1. Mg4In4Sn(001) surface [I4/mmm, #139], 4.4 Å slab: r2SCAN+SOC (remark: doubtful) workfunction 3.76 eV
2. ZrNiAuAl, (10-10) thin film, with a thickness of about 11 Å: r2SCAN workfunction 3.80 eV